Computed values

Crystal & Space group & Method & Remark & Magnetic moment per atom [μB per atom] \\
\hline
orthorhombic FeBiBa2S5 & Pnma & r2SCAN+rVV10 & - & 0.00 \\
rhombohedral SmLiS2 & R-3m & DFT-r2SCAN & 4f moments left out & 0.00 \\
chalcopyrite InLiSe2 & - & HSE06+D3 & - & 0.00 \\
NiAs-type SnPt & P63/mmc & DFT-PBEsol & - & 0.00 \\
LaHBrF & R-3m & DFT-HSE06 & - & 0.00 \\
cubic Zr3ScN4 & Pm-3m & DFT-r2SCAN & - & 0.00 \\
monoclinic Sn7PdAg16Te16Se8 & Pm & r2SCAN+rVV10 & - & 0.00 \\
rhombohedral WCa3O6 & R-3 & r2SCAN+rVV10 & - & 0.00 \\
orthorhombic NiMg5Nd & Cmcm & DFT-PBEsol & 4f moments left out & 0.00 \\
LuNi & Pnma & r2SCAN+rVV10 & - & 0.00 \\
cubic MnRb2H6 & Fm-3m & r2SCAN+rVV10 & - & 0.00 \\
monoclinic Bi2BaO4 & C2/m & HSEsol & - & 0.00 \\
hexagonal CuLi2P & P63/mmc & DFT-r2SCAN & - & 0.00 \\
monoclinic Ge2SbTe4 & C2/m & r2SCAN+rVV10 & - & 0.00 \\
hexagonal Sc2S & P63/mmc & DFT-r2SCAN & the magnetic order is undecided & 0.48 \\
orthorhombic Si2Te & Pmmn & optB86b-vdW & - & 0.00 \\
TaRh & Pmma & DFT-r2SCAN & - & 0.00 \\
tetragonal Cu2BaO2 & I41/amd & r2SCAN+rVV10 & - & 0.00 \\
AgCdF6 & P-1 & r2SCAN+rVV10 & - & 0.00 \\
trigonal Ru16TiBi7O48 & P-31m & DFT-r2SCAN & - & 0.00 \\
hexagonal IrCo & P-6m2 & DFT-r2SCAN & - & 1.30 \\
tetragonal In7LiTe4Se16 & I-4 & r2SCAN+rVV10 & the magnetic order is undecided & 0.07 \\
hexagonal In6Mg2BaO12 & P-6 & DFT-HSE06 & - & 0.00 \\
cubic GdSb & Fm-3m & r2SCAN+rVV10 & - & 0.00 \\
tetragonal Ta2Pr2CaN6 & I4/mmm & DFT-r2SCAN & 4f moments left out & 0.00 \\
orthorhombic Sb4O4Se3 & Amm2 & DFT-r2SCAN & - & 0.00 \\
tetragonal ordered BaHf0.125Ti0.875O3 & I4mm & DFT-r2SCAN & - & 0.00 \\
monoclinic TbAs3Se6 & P21/m & r2SCAN+rVV10 & 4f moments left out & 0.00 \\
trigonal K3BrCl2 & P-3m1 & DFT-r2SCAN & - & 0.00 \\
rhombohedral GaSiS & R-3m & DFT-HSE06 & - & 0.00 \\
HfTi2Tc & Immm & DFT-r2SCAN & - & 0.00 \\
CoNiAs2 & P-3m1 & DFT-PBEsol & - & 0.00 \\